Formula & System & Functional & Remark & ¹⁷O quadrupole coupling constant (C_Q) [MHz] \\
\hline
amorphous-phase InGaZnO$_4$ & O atom (bonded to 2 In, 1 Ga and 1 Zn; 3.09 Å from the defect) at interstitial H (charge +1; as a hydroxyl; nearest metals Ga at 2.5 Å, Zn at 2.5 Å, Zn at 2.7 Å, Ga at 2.7 Å and Ga at 2.8 Å) & HSE06 on r2SCAN geometries & such values missed their lab check; a learned potential made the glass; includes a lasting rearrangement of the glass & 2.43 \\